Simulation summary

SnSi3C2Ge2 (space group Pmm2) (biaxially strained by +2.4% in the (100) plane, cell otherwise fixed) was studied in PBE+D3, where its density of states within about 0.2 eV of the Fermi level equals 0.238 states/eV per atom.

Li2TiMoO6 (space group P4/mmm) was studied in vdW-DF (remark: doubtful), where its density of states within about 0.2 eV of the Fermi level equals 0.085 states/eV per atom.

Within DFT-PBE, ZrTa3Si4 (space group Pm) (under an applied pressure of 2 GPa) is found to have a density of states within about 0.2 eV of the Fermi level of 0.503 states/eV per atom.

Within DFT-PBE, CuIn4 (space group C2/m) (at 3 GPa) is found to have a density of states within about 0.2 eV of the Fermi level of 0.442 states/eV per atom.